Simulation summary

At the GGA-PBEsol level, trigonal Pd2Zn3 (P-3m1, trigonal) shows an electronic density of states near the Fermi level (within about 0.2 eV) of 0.369 states/eV per atom.
At the HSE06 hybrid DFT level, MgTi5 (P-6m2) (at 5 GPa) shows an electronic density of states near the Fermi level (within about 0.2 eV) of 0.499 states/eV per atom.
At the DD-r²SCANH level, AgInCl4 (I-4) (at 1.5 GPa) shows a calculated direct band gap of 5.364 eV.
According to GGA-PBEsol, rhombohedral GaAl4P2As3 (R3m, rhombohedral) has a hole conductivity effective mass (directional harmonic mean) of 0.231 m0.
At the r²SCAN+SOC level, tetragonal KNaZn2Bi2 (P4mm, tetragonal) shows a cell volume per atom of 29.0 Å3/atom.
According to HSE06 hybrid DFT, tetragonal Ti3VIn2 (P4/mmm, tetragonal) (10 GPa) has an electronic density of states near the Fermi level (within about 0.2 eV) of 0.328 states/eV per atom.
At the HSE06 hybrid DFT level, Co3Ni (Pm-3m) shows a net spin moment of 1.55 μB per atom.
According to rMS-RPBEl, orthorhombic Sc2InAlN4 (Cmmm, orthorhombic) has a calculated bandgap of 1.24 eV.
At the GGA-PBEsol level, trigonal CdZn2S3 (P3m1, trigonal) (+0.8% (11-20) biaxial strain) (remark: without LO-TO splitting) shows a highest optical phonon frequency at Γ of 333 cm-1.
According to MACE-MPA-0 (machine-learned potential), TaVCrRu (P4mm) has an elastic stiffness coefficient c44 of 86.66 GPa, a Hill-averaged Poisson ratio of 0.314, a polycrystalline P-wave velocity of 5.918 km/s, a transverse wave speed cT in a polycrystalline solid of 3.081 km/s and a Debye temperature ΘD from the average sound velocity of 424.0 K.
According to GGA-PBEsol, rhombohedral LaYO3 (R-3, rhombohedral) has a formation energy per atom of -3.55 eV atom⁻¹.
According to r2SCAN meta-GGA, monoclinic In4Si3GeO14 (Pm, monoclinic) has an average distance from the In site to its 7 nearest neighbors of 2.275 angstrom.
At the DFT-LDA level, rhombohedral BiGaF6 (R-3, rhombohedral) shows a formation energy per atom of -2.68 eV atom⁻¹.
According to HSE06 hybrid DFT, orthorhombic Ga3AlAsSb3 (Pmm2, orthorhombic) (remark: doubtful) has a hole conductivity effective mass (directional harmonic mean) of 0.129 m0.
At the HSEsol level, tetragonal LiSr2AgO4 (P4/mmm, tetragonal) (uniaxial strain ε = -1.5% along [001]) shows a calculated bandgap of 2.45 eV.
At the r2SCAN meta-GGA level, tetragonal Ta3W (P4/mmm, tetragonal) (remark: without LO-TO splitting) shows a highest optical phonon frequency at Γ of 187 cm-1.
According to rev-vdW-DF2, orthorhombic CdPtSn2O6 (Cmmm, orthorhombic) has a cell volume per atom of 12.9 Å3/atom.
At the GGA-PBEsol level, tetragonal Y2CuZn (P4/mmm, tetragonal) shows a bulk modulus of 72 GPa.
At the GGA-PBEsol level, trigonal MgCd7SSe7 (P3m1, trigonal) (-1% (0001) biaxial strain) shows a softest optical mode frequency at q = 0 (negative if unstable) of 16.78 cm-1.
At the GLLB-SC level, CsS (P-6m2) shows a calculated direct band gap of 3.667 eV.
According to GFN1-xTB (tight binding), SiGe (I212121) has a cell volume per atom of 23.1 Å3/atom.
At the PET-OMAD-S (machine-learned potential) level, monoclinic Mg2Sn2PAs3 (C2, monoclinic) shows an arithmetic mean of the Voigt and Reuss shear moduli of 21.98 GPa, a Young's modulus (Voigt–Reuss–Hill average) of 57.75 GPa, a Hill-averaged Poisson ratio of 0.314, a polycrystalline P-wave velocity of 4.397 km/s, a transverse wave speed cT in a polycrystalline solid of 2.290 km/s and a Debye temperature ΘD from the average sound velocity of 254.8 K.
According to HSE06 hybrid DFT, Nb2Mn (I4/mcm) has a bulk modulus of 125 GPa.
At the r2SCAN meta-GGA level, rhombohedral SrLaPSe (R3m, rhombohedral) shows a softest optical mode frequency at q = 0 (negative if unstable) of 93.91 cm-1, a ⟨ε∞⟩ of 7.285 and a directionally averaged long-wavelength refractive index of 2.699.
At the GGA-PBEsol level, triclinic CuPbAsO4 (P-1, triclinic) (remark: without LO-TO splitting) shows a highest optical phonon frequency at Γ of 788 cm-1.
According to r2SCAN meta-GGA, ScN (P-6m2) has a mass per unit volume of 4.201 g cm⁻³, a ⟨dNN⟩ of 2.273 angstrom, a lattice parameter a of 3.092 angstrom, a length of lattice vector c of 2.815 angstrom and an average distance from the Sc site to its 6 nearest neighbors of 2.273 angstrom. When ScN (B1, Fm-3m) is measured, the density is 4.21 g/cm³.
At the BEEF-vdW level, tetragonal CaMgAu2Ga (I-4m2, tetragonal) shows an electronic density of states near the Fermi level (within about 0.2 eV) of 0.495 states/eV per atom.
According to r²SCAN+D3(BJ), monoclinic MgVBr4 (P2/m, monoclinic) has a largest normal-mode wavenumber at the simulation cell's Brillouin-zone center of 287.3 cm-1 and a largest atomic spin magnetic moment of 2.698 μ_B.
According to HSE06 hybrid DFT, tetragonal MoIr2Zn (P4/mmm, tetragonal) has a calculated bandgap of 0.00 eV.
According to WC, trigonal Ca2MgS3 (P-3m1, trigonal) has an electron band mass of 0.43 m0.
According to HSE06 hybrid DFT, LaNiIn3 (I-4m2) has a formation energy per atom of -0.34 eV atom⁻¹.
At the optPBE-vdW level, cubic Cs2NaZnF6 (Fm-3m, cubic) (4 GPa) (remark: without LO-TO splitting) shows a highest optical phonon frequency at Γ of 394 cm-1.